DFT results

Crystal  Space group  Method  Remark  Bulk over shear modulus  Longitudinal sound speed [km/s]  Transverse sound speed [km/s]  Mean sound speed [km/s]  Debye temperature [K]  Minimum lattice thermal conductivity [W/(m K)]
Sc4GeAs2Se  P2/m  DFT (r2SCAN)  metallic, and in good metals electrons carry most of the heat  1.58  5.76  3.38  3.74  406  0.93